Calculated properties

CaZn2SSe2 (I-4m2) by HSE06 → calculated VBM–CBM gap 2.67 eV
Ga2Al2PAs3 (Fmm2), biaxially strained by -1.5% in the (001) plane by r2SCAN+D4 (remark: without LO-TO splitting) → highest Γ-point phonon frequency 430 cm^-1
CsHS (P21/m), biaxially strained by +0.5% in the (010) plane by HSE06 → calculated VBM–CBM gap 4.24 eV
CaCl4 (P-1) by r2SCAN → average volume per atom 26.6 Å³ per atom